DFT results

Crystal, Symmetry, Method, Net moment [μB/atom]
tetragonal Cu-Ni-Co compound Cu2NiCo, P4/mmm, DFT (PBEsol), 0.55